Computed values

Calculations on an O atom (bonded to 1 Ga and 2 Zn at 1.83 to 2.00 Å) in gallium zinc oxide (amorphous, 1 Ga per 5 Zn) (sample 4, generated by quenching, no defect introduced) with LAK on r²SCAN geometries (remark: such values missed their lab check; a learned potential made the glass) yield a ¹⁷O C_Q of 3.73 MHz.